Calculated properties

IrCl(CO)3 adsorbate on IrSi(011) with Si termination, indexed with axes b < a < c | rev-vdW-DF2 (remark: some starts fell apart, so it may be short-lived) | adsorbate Ir–Cl bond length 2.73 Å
IrCl(CO)2* on Al/Ir-terminated IrAl(110) | rev-vdW-DF2 | adsorbate Ir–Cl bond length 2.38 Å